First-principles data

crystal & system & theory & remark & on-site IFC of B (softest axis) [eV/Å²] & on-site IFC of B (intermediate axis) [eV/Å²] & largest eigenvalue of the on-site force-constant matrix of B [eV/Å²] \\
\hline
zinc-blende AlP & interstitial B atom (B$_{i}$), charge +1 & HSE06 & from a small supercell, whose images affect the defect strongly & 2.5 & 2.5 & 41.6 \\